{"compound": "Si(001)-(2×1)-H surface with SB steps (rebonded)", "system": "reaction Si3H8(g) + H* → SiH3* + Si2H6(g) (exchange with a surface group; the molecule's Si atom gives one of its own H atoms to the leaving group, and takes the surface's) at a surface Si atom that is rebonded to a step, slab model with a 4.73 nm² lateral cell", "method": "transition-state theory on r2SCAN+rVV10", "remark": "not checked against measurements; a lower path may exist", "log10 r (r in s⁻¹ per free site), from the gas phase at 1 Torr and 400 °C": -10.4, "log10 r (r in s⁻¹ per free site), from the gas phase at 1 Torr and 600 °C": -7.7, "log10 r (r in s⁻¹ per free site), from the gas phase at 1 Torr and 800 °C": -6.0, "log10 r (r in s⁻¹ per free site), from the gas phase at 1 Torr and 1000 °C": -4.8, "log10 of the surface reaction rate constant in s⁻¹, starting from the adsorbed state, at 400 °C": -1.6, "log10 of the surface reaction rate constant in s⁻¹, starting from the adsorbed state, at 600 °C": 1.7}
{"compound": "clean Si(001)-2×1, with its top three layers of Ge", "system": "reaction SiHCl3(g) → SiHCl2* + Cl* (dissociative adsorption; the two halves go to the two atoms of one dimer) at whichever two nearby dimer atoms give the lowest path (bare Ge and bare Ge), 2.36 nm² cell", "method": "transition-state theory on HSE06-D3(BJ)//r2SCAN+rVV10", "remark": "r2SCAN+rVV10 missed its lab check on barriers", "log10 r (r in s⁻¹ per free site), from the gas phase at 1 Torr and 400 °C": 1.4, "log10 r (r in s⁻¹ per free site), from the gas phase at 1 Torr and 600 °C": 1.3, "log10 r (r in s⁻¹ per free site), from the gas phase at 1 Torr and 800 °C": 1.3, "log10 r (r in s⁻¹ per free site), from the gas phase at 1 Torr and 1000 °C": 1.3, "log10 of the surface reaction rate constant in s⁻¹, starting from the adsorbed state, at 400 °C": 8.6, "log10 of the surface reaction rate constant in s⁻¹, starting from the adsorbed state, at 600 °C": 9.3}
{"compound": "hydroxylated α-cristobalite SiO2(101) with 4.9 single silanols per nm²", "system": "reaction O-MoOCl3* + H2O → O-MoCl3(OH)2* (addition across a double bond; following O-H* + MoOCl4 → O-MoOCl3* + HCl; the grafted Mo is bonded to one O of the surface), slab model with a 1.63 nm² lateral cell", "method": "transition-state theory on r2SCAN+rVV10", "remark": "not checked against measurements; a higher saddle may lie on the way", "log10 r (r in s⁻¹ per free site), from the gas phase at 1 Torr and 200 °C": -5.9, "log10 r (r in s⁻¹ per free site), from the gas phase at 1 Torr and 300 °C": -4.6, "log10 r (r in s⁻¹ per free site), from the gas phase at 1 Torr and 400 °C": -3.7, "log10 of the surface reaction rate constant in s⁻¹, starting from the adsorbed state, at 100 °C": -8.7, "log10 of the surface reaction rate constant in s⁻¹, starting from the adsorbed state, at 200 °C": -4.2, "log10 of the surface reaction rate constant in s⁻¹, starting from the adsorbed state, at 300 °C": -1.3}
{"compound": "clean Ge(001)-2×1, strained by −1.5% in its plane", "system": "reaction GeH4(g) → GeH3* + H* (dissociative adsorption) at the two atoms of one dimer (bare Ge and bare Ge), 2.48 nm² cell", "method": "transition-state theory on HSE06-D3(BJ)//r2SCAN+rVV10", "remark": "r2SCAN+rVV10 missed its lab check on barriers", "log10 r (r in s⁻¹ per free site), from the gas phase at 1 Torr and 300 °C": 0.5, "log10 r (r in s⁻¹ per free site), from the gas phase at 1 Torr and 400 °C": 0.9, "log10 r (r in s⁻¹ per free site), from the gas phase at 1 Torr and 500 °C": 1.2, "log10 of the surface reaction rate constant in s⁻¹, starting from the adsorbed state, at 300 °C": 6.0, "log10 of the surface reaction rate constant in s⁻¹, starting from the adsorbed state, at 400 °C": 7.0, "log10 of the surface reaction rate constant in s⁻¹, starting from the adsorbed state, at 500 °C": 7.7}
{"compound": "β-Si3N4(0001) bearing 6.0 NH2 groups and 6.0 NH groups per nm²", "system": "reaction N-Hf(C5H5)(NMe2)2* + N2H4 → N-Hf(C5H5)(NMe2)(NHNH2)* + HNMe2 (co-reactant's ligand exchange; following N-H* + HfCp(NMe2)3 → N-Hf(C5H5)(NMe2)2* + HNMe2; the grafted Hf is bonded to one NH of the surface), slab model with a 1.50 nm² lateral cell", "method": "transition-state theory on rev-vdW-DF2//r2SCAN+rVV10", "remark": "r2SCAN+rVV10 missed its lab check on barriers", "log10 r (r in s⁻¹ per free site), from the gas phase at 1 Torr and 100 °C": -3.7, "log10 r (r in s⁻¹ per free site), from the gas phase at 1 Torr and 200 °C": -2.5, "log10 r (r in s⁻¹ per free site), from the gas phase at 1 Torr and 300 °C": -1.7, "log10 r (r in s⁻¹ per free site), from the gas phase at 1 Torr and 400 °C": -1.1, "log10 of the surface reaction rate constant in s⁻¹, starting from the adsorbed state, at 100 °C": 1.7, "log10 of the surface reaction rate constant in s⁻¹, starting from the adsorbed state, at 200 °C": 3.9}
{"compound": "clean Si(001)-(2×1)", "system": "reaction GeH4(g) → GeH3* + H* (dissociative adsorption; GeH3 goes to the Ga atom and H to the Si atom) at the two atoms of one dimer (bare Si and bare Ga), slab model with a 2.36 nm² lateral cell", "method": "transition-state theory on RPBE//r2SCAN+rVV10", "remark": "r2SCAN+rVV10 missed its lab check on barriers", "log10 r (r in s⁻¹ per free site), from the gas phase at 1 Torr and 400 °C": 0.0, "log10 r (r in s⁻¹ per free site), from the gas phase at 1 Torr and 600 °C": 1.0, "log10 r (r in s⁻¹ per free site), from the gas phase at 1 Torr and 800 °C": 1.6, "log10 r (r in s⁻¹ per free site), from the gas phase at 1 Torr and 1000 °C": 2.1}
{"compound": "otherwise H-terminated 4H-SiC(000-1)", "system": "reaction SiH3Cl(g) → SiH3* + Cl* (dissociative adsorption) at two neighbouring top atoms (bare C and bare C), slab model with a 0.98 nm² lateral cell", "method": "transition-state theory on HSE06-D3(BJ)//r2SCAN+rVV10", "remark": "r2SCAN+rVV10 missed its lab check on barriers; a spin crossing wasn't calculated; its electronic state is in doubt", "log10 r (r in s⁻¹ per free site), from the gas phase at 1 Torr and 1100 °C": 2.1, "log10 r (r in s⁻¹ per free site), from the gas phase at 1 Torr and 1350 °C": 2.3, "log10 r (r in s⁻¹ per free site), from the gas phase at 1 Torr and 1600 °C": 2.4, "log10 of the surface reaction rate constant in s⁻¹, starting from the adsorbed state, at 1100 °C": 10.0, "log10 of the surface reaction rate constant in s⁻¹, starting from the adsorbed state, at 1350 °C": 10.3}